Computed values

With the study of doping limits (r²SCAN, against HSE06's band edges), we obtain for orthorhombic Ti₃HfO₈ in C222, orthorhombic a p-type doping limit above the valence-band top of 1.82 eV and a n-type doping limit below the conduction-band bottom of -0.74 eV.
Calculations on In3TiSe3S2 in Pm with r²SCAN+rVV10 yield a bulk modulus of 38 GPa.
Calculations on tetragonal GaHf₉Ge₄ in I4/mcm, tetragonal with r2SCAN meta-GGA yield a net moment of 0.00 μB/atom.
With r2SCAN meta-GGA, we obtain for orthorhombic Os₃W in Pmmn, orthorhombic an energy of formation of -0.03 eV/atom.
Calculations on Tl3InO6 in Ia-3 with r2SCAN meta-GGA yield a shear modulus of 40 GPa and a Young's modulus of 109 GPa.
With r²SCAN+rVV10, we obtain for orthorhombic CuCsSe₂ in Cmcm, orthorhombic a density of 3.89 g/cm³, an energy above competing phases of 104 meV/atom and a cohesive energy of 3.22 eV/atom.
With r2SCAN meta-GGA, we obtain for Zn5InTe6 in R3m a shear modulus of 22 GPa and a Young's modulus of 57 GPa.
Calculations on tetragonal In₂BaTe₄ in I4̄, tetragonal with r²SCAN+rVV10 yield a density of 5.42 g/cm³ and a cohesive energy of 3.41 eV/atom.
Calculations on monoclinic Zr₃Ca₂O₈ in C2/m, monoclinic with HSE06 hybrid DFT yield a calculated band gap of 4.55 eV.
Calculations on rhombohedral Cd₃HgTeSe₃ in R3m, rhombohedral with r²SCAN+rVV10 yield an energy of formation of -0.55 eV/atom.
Calculations on trigonal Al₃Ga₂InAs₆ in P31m, trigonal with r2SCAN meta-GGA yield an energy of formation of -0.52 eV/atom.
With r2SCAN meta-GGA, we obtain for hexagonal PtMg in P6₃/mmc, hexagonal a bulk modulus of 97 GPa.
Calculations on monoclinic Sc₅O₇ (311̄) in C2/m, monoclinic with r²SCAN+rVV10 yield a surface energy of 1.52 J/m2.
Calculations on cubic platinum dibismuthide with r2SCAN meta-GGA yield a net moment of 0.00 μB/atom.
Calculations on Y5Mo2O12 in C2/m with r2SCAN meta-GGA yield a shear modulus of 78 GPa and a Young's modulus of 203 GPa.
Calculations on Ti4VC2N3 in Immm with r2SCAN meta-GGA yield a volume of 9.5 Å³/atom.
With r2SCAN meta-GGA, we obtain for the (131) surface of Hf5TiC6 in C2/m an adsorption energy of whole NH3 in r2SCAN of -0.94 eV.
With r²SCAN+rVV10, we obtain for Si4CS6 in F-43m a net moment of 0.00 μB/atom.
With r2SCAN meta-GGA, we obtain for the (100) surface of cristobalite-type BPO4 in I-4 (another cut) a surface energy of 2.27 J/m2.
Calculations on orthorhombic BiY₄S₂ (023) in Cmcm, orthorhombic with r²SCAN+rVV10 yield a work function of 3.20 eV.
Calculations on orthorhombic VBaO₃Cl in Pnma, orthorhombic with HSE06 hybrid DFT yield a calculated band gap of 3.64 eV.
With r2SCAN meta-GGA, we obtain for trigonal Sc₁₀C₅Sb₄HF in P3̄m1, trigonal a density of 4.90 g/cm³, an energy above competing phases of 9 meV/atom, a cohesive energy of 5.44 eV/atom and a states at Fermi level of 0.24 per eV per atom.
With r²SCAN+rVV10, we obtain for monoclinic HfCuCsSe₃ in P2₁/m, monoclinic a density of 6.27 g/cm³, an energy above competing phases of 8 meV/atom and a cohesive energy of 4.59 eV/atom.
Calculations on rhombohedral InMoP₃O₁₂ in R3̄, rhombohedral with r2SCAN meta-GGA yield a volume of 14.1 Å³/atom.
With HSE06 hybrid DFT, we obtain for tetragonal AlPdSrNaS₄ in I4̄, tetragonal a calculated band gap of 1.93 eV.
With r2SCAN meta-GGA, we obtain for monoclinic Cu₃NiSr₃ in C2/m, monoclinic an energy of formation of 0.01 eV/atom.
Calculations on Th2SiTe2 in R-3m with HSE06+D3 yield a volume of 32.1 Å³/atom.
With r²SCAN+U+rVV10, we obtain for monoclinic Ti₂Mn₂F₁₅ in P2₁, monoclinic a density of 2.89 g/cm³ and an energy above competing phases of 39 meV/atom.
Calculations on TaNbC2 in I41/amd (temperature: 1600) with PET-MAD, by classical dynamics yield a mean linear thermal expansion from 300 K to 1600 K in dynamics under a universal potential of 6.5 10⁻⁶/K.
Calculations on monoclinic Ta₂CuAgO₆ in C2/m, monoclinic with HSE06 hybrid DFT yield a volume of 14.3 Å³/atom.
With r2SCAN meta-GGA, we obtain for orthorhombic Ga₂Ni₃GeSi₃ (100) in Cmce, orthorhombic (spin-restricted) (remark: perhaps lowered by a distortion) a surface energy of 1.15 J/m2.
Experiment gives ZnAg2GeS4 (tetragonal, I-42m) a band gap of 2.5 eV. With HSE06 with spin-orbit coupling, we obtain for monoclinic ZnAg₂GeS₄ in Pc, monoclinic a calculated band gap of 2.28 eV.